Computed values

PET-OMat-S (machine-learned potential) run on MnP-type iron monophosphide [Pnma, #62], under +1.5% shear between [100] and [001] finished: E_strain = 1.139 meV per atom, stress in shear = 2.179 GPa
MACE-MPA-0+D3(BJ) (machine-learned potential) run on CaBi2SnO6 [R-3], +1.5% biaxial strain in the (0001) plane finished: E_strain = 4.668 meV per atom, direction-averaged in-plane stress σip (positive for tension) = 3.206 GPa
SevenNet-l3i5 (machine-learned potential) run on Ga₅AlN₆ [Cm, #8], +1.6% isotropic strain within the (010) plane finished: E_strain = 6.724 meV per atom, direction-averaged in-plane stress σip (positive for tension) = 5.795 GPa
PBE+D3 run on ordered Ga₀.₅Al₀.₅Sb [R3m, #160], (0001) biaxial strain, ε∥ = +1.5%, ε⊥ = 0 finished: E_strain = 5.051 meV per atom, direction-averaged in-plane stress σip (positive for tension) = 1.753 GPa
PET-OMat-S (machine-learned potential) run on IrPtSi₂ [P2₁/m, #11], (001) biaxial strain, ε∥ = -3.6%, ε⊥ = 0 finished: E_strain = 63.48 meV per atom, direction-averaged in-plane stress σip (positive for tension) = -20.58 GPa
vdW-DF-cx run on zincblende gallium arsenide, uniaxial strain ∥ [111]: +1% finished: E_strain = 0.913 meV per atom, σ (uniaxial, tension positive) = 1.260 GPa
rigid-ion Morse (force field) run on BaSrZrTiO6 [F-43m], -2% biaxial strain in the (001) plane finished: E_strain = 10.62 meV per atom, direction-averaged in-plane stress σip (positive for tension) = -6.602 GPa
rigid-ion Morse (force field) run on ordered BaZr₀.₅Ti₀.₅O₃ [P4/mmm, #123], under +3% shear between [001] and [110] finished: E_strain = 3.918 meV per atom, stress in shear = 3.044 GPa
MACE-MPA-0 (machine-learned potential) run on ordered HfSn₀.₅Si₀.₅O₄ [Cmm2, #35], +1.5% isotropic strain within the (010) plane finished: E_strain = 7.666 meV per atom, direction-averaged in-plane stress σip (positive for tension) = 7.030 GPa
SevenNet-l3i5 (machine-learned potential) run on ordered Sr₀.₅Ca₀.₅TiO₃ [Cmmm, #65], (001) biaxial strain, ε∥ = +2%, ε⊥ = 0 finished: E_strain = 10.69 meV per atom, direction-averaged in-plane stress σip (positive for tension) = 6.901 GPa
LDA run on Cu2ZnGeSe4 [I-4], -4.5% biaxial strain in the (100) plane, other dimensions held (remark: doubtful) finished: E_strain = 48.85 meV per atom
PET-OMAD-S (machine-learned potential) run on magnesium cobaltite [Pmmn, #59], -1.2% isotropic strain within the (100) plane finished: E_strain = 3.013 meV per atom, direction-averaged in-plane stress σip (positive for tension) = -4.353 GPa
PBE run on ordered Sn₀.₅Ge₀.₅Te [Cm, #8], +1.5% isotropic strain within the (001) plane finished: E_strain = 2.049 meV per atom, direction-averaged in-plane stress σip (positive for tension) = 0.693 GPa
PET-OMat-S (machine-learned potential) run on ordered Hf₀.₅Ti₀.₅O₂ [Pc, #7], uniaxial strain ∥ [001]: +1.5% finished: E_strain = 2.267 meV per atom, σ (uniaxial, tension positive) = 4.365 GPa
r²SCAN+D3(BJ) run on ordered Sn₀.₅Ge₀.₅Se₂ [P3̄m1, #164], -1% isotropic strain within the (0001) plane finished: E_strain = 2.364 meV per atom, direction-averaged in-plane stress σip (positive for tension) = -1.492 GPa
rigid-ion Morse (force field) run on ordered Ba₀.₅Sr₀.₅TiO₃ [P4/mmm, #123], uniaxial strain ∥ [001]: -3% finished: E_strain = 5.798 meV per atom, σ (uniaxial, tension positive) = -5.105 GPa
SevenNet-l3i5 (machine-learned potential) run on W₃Ge₂Si₄ [Fmm2, #42], uniaxial strain ∥ [010]: +2.4% finished: E_strain = 7.317 meV per atom, σ (uniaxial, tension positive) = 6.765 GPa
PBEsol run on Ba₄Nb₂O₉ [P6₃/m, #176], +1.6% isotropic strain within the (0001) plane finished: E_strain = 3.783 meV per atom, direction-averaged in-plane stress σip (positive for tension) = 2.273 GPa
PET-OMAD-S (machine-learned potential) run on Pt2Pd2GeSi3 [Pm], +2% biaxial strain in the (001) plane finished: E_strain = 7.973 meV per atom, direction-averaged in-plane stress σip (positive for tension) = 4.224 GPa
PBEsol run on Mg4TeO7 [F-43m], -2.4% biaxial strain in the (001) plane finished: E_strain = 4.802 meV per atom, direction-averaged in-plane stress σip (positive for tension) = -2.493 GPa
PBE+D3(BJ) run on trigonal Se [P3221], -3% uniaxial strain along [1-100] finished: E_strain = 1.784 meV per atom, σ (uniaxial, tension positive) = -0.769 GPa
PBEsol run on HfZrSe10, sheet, -0.5% biaxial strain in its plane finished: E_strain = 0.552 meV per atom, average in-plane stress (tensile positive) = -0.447 N/m
MACE-MPA-0 (machine-learned potential) run on LaIrSi₃ [I4mm, #107], -1.5% isotropic strain within the (110) plane finished: E_strain = 6.035 meV per atom, direction-averaged in-plane stress σip (positive for tension) = -3.529 GPa
PET-OMat-S (machine-learned potential) run on WMoN2 [P-3m1], +1.5% uniaxial strain along [0001] finished: E_strain = 4.764 meV per atom, σ (uniaxial, tension positive) = 9.514 GPa